We ran DFT (r2SCAN) on Cl diffusion along the coincidence interface of Mo(110) with bcc Ta(110) (coincidence lattice with 9:8 surface cells, θ = 19.5°, ε(Ta) = 1.1%, 1.1%) (remark: this method missed its lab check; an idealized interface; an atom of the conductor has entered the other material) and found that its relative energy of substitutional Cl, referenced to the most stable Cl state there is 0.00 eV.
We ran RPBE on Cl diffusion in fcc Rh (bulk) (remark: the same calculation in r2SCAN missed its lab check) and found that its relative energy of substitutional Cl, referenced to the most stable Cl state there is 0.00 eV, its relative energy of the substitutional Cl–vacancy pair on Rh sites, referenced to the most stable Cl state there is 0.46 eV and its energy of the Cl interstitial/interstitialcy relative to the lowest-energy Cl configuration there is 2.36 eV.